According to r2SCAN+SOC, NaCl-type CsF (under biaxial strain of +2.25% in the (001) plane) has a hole eff. mass (directional harmonic avg.) of 1.888 m0.

According to SevenNet-0 (machine-learned potential), S$_4$SnThTl$_2$ [P2/m] has an enthalpy of formation of -0.99 eV atom⁻¹.

At the optB88-vdW level, GaLaSe$_2$ [P2$_1$] (under biaxial strain of +3% in the (001) plane) shows a calculated band gap of 0.78 eV.

At the HSE level, CIn$_2$Ni$_6$ [Fm$\bar{3}$m] shows a ν$_{VRH}$ of 0.384, a longitudinal acoustic velocity (polycrystalline average) of 4.923 km/s, a transverse sound velocity v$_t$ of the polycrystalline aggregate of 2.133 km/s and a Θ$_D$ (elastic) of 314.9 K.

At the HSEsol level, AlCuSc$_4$Te$_8$ [P$\bar{4}$2m] shows a calculated minimum direct energy gap of 1.738 eV.

According to r²SCAN, CrMo$_3$ [Immm] (+2% biaxial (001) strain at constant perpendicular cell length) (remark: without LO-TO splitting) has a highest-frequency Γ mode without LO–TO splitting of 270 cm⁻¹.

According to HSE, BHfNaO$_4$ [I$\bar{4}$] has a calculated minimum direct energy gap of 5.907 eV and a hole eff. mass (directional harmonic avg.) of 2.987 m0.

According to r²SCAN, AgAuRu$_4$Y$_6$ [I4/mmm] has an enthalpy of formation of -0.49 eV atom⁻¹.

At the r2SCAN0 level, AsBSi$_2$ [I$\bar{4}$2d] (at 1.5 GPa) shows an atomic volume of 15.8 Å³ per atom.

According to GGA-PBEsol, D022 MoNi$_3$ has a bulk elastic modulus of 260 GPa.

At the MACE-MPA-0 (machine-learned potential) level, PdV [Pmma] (-0.75% axial strain in the [100] direction) shows a strain energy per atom of 0.532 meV per atom and a uniaxial stress (tension positive) of -1.607 GPa.

At the GGA-PBEsol level, hexagonal GaInO$_3$ shows a lowest ω$_{opt}$(Γ) (< 0 if imaginary) of 82.82 cm⁻¹.